TaSnSSe3 (space group P3m1) was studied in HSE06+D3(BJ), where its formation energy equals -0.68 eV per atom.
Al2In3N3As2 (space group R3m) was studied in HSE06, where its formation energy equals -0.11 eV per atom.
Within TPSS, SnHg5Se5Te (space group P3m1) (remark: doubtful: it includes the strain energy of another functional's geometry) is found to have a formation energy of -0.15 eV per atom.
Zn3CdRh2 (space group Cmmm) was studied in optB88-vdW (remark: doubtful: it includes the strain energy of another functional's geometry), where its formation energy equals -0.24 eV per atom.
MgSr2I6 (space group C2/m) was studied in vdW-DF3-opt1, where its formation energy equals -1.84 eV per atom.
Within HSE06, NiZrGe (space group P-62m) (remark: doubtful: it includes the strain energy of another functional's geometry) is found to have a formation energy of -0.81 eV per atom.
Within LDA, ZrNb2Al2 (space group P4/mbm) (remark: doubtful: it includes the strain energy of another functional's geometry) is found to have a formation energy of -0.29 eV per atom.
Within r2SCAN+SOC, PtIr2Sc4 (space group R-3m) is found to have a formation energy of -1.08 eV per atom.
cadmium diphosphate (Cd2P2O7) (space group C2/m) was studied in LDA (remark: doubtful: it includes the strain energy of another functional's geometry), where its formation energy equals -2.10 eV per atom.
CdPd5Se (space group P4/mmm) was studied in rSCAN (remark: doubtful: it includes the strain energy of another functional's geometry), where its formation energy equals -0.32 eV per atom.
Within SevenNet-0 (machine-learned potential), HfNb2WN4 (space group Pmm2) is found to have a formation energy of -0.95 eV per atom.
Within PBEsol, Hg3SeTe2 (space group P3m1) is found to have a formation energy of -0.16 eV per atom.
Within PBEsol, Ti4S5O (space group C2) is found to have a formation energy of -1.65 eV per atom.
Within HSE06, SiGe5Sb8 (space group Cc) is found to have a formation energy of 0.23 eV per atom.
Within r2SCAN, LaZrPd2Ge2 (space group P-3m1) is found to have a formation energy of -0.95 eV per atom.
Within AM05, Mn6CrVNb4 (space group I4/mmm) (remark: doubtful: it includes the strain energy of another functional's geometry) is found to have a formation energy of -0.10 eV per atom.
Ba2SrSc (space group P4mm) was studied in optB88-vdW, where its formation energy equals 0.20 eV per atom.
Within PBEsol, Sn4Cs4BrCl11 (space group Pm) is found to have a formation energy of -1.49 eV per atom.
Mn3Ti2Y (space group P4/mmm) was studied in PET-OMat-S (machine-learned potential), where its formation energy equals -0.03 eV per atom.
Within PBEsol, MgCa2Te3 (space group P-3m1) is found to have a formation energy of -1.36 eV per atom.
Within HSE06, ScZr2Al (space group P4/mmm) is found to have a formation energy of -0.26 eV per atom.
Within LDA, Al3Ga2P2As3 (space group R3m) is found to have a formation energy of -0.46 eV per atom.
Within r2SCAN, BaSnWO6 (space group P312) is found to have a formation energy of -2.43 eV per atom.
Within HSE06, AuCaAs (space group P63mc) (remark: doubtful: it includes the strain energy of another functional's geometry) is found to have a formation energy of -0.94 eV per atom.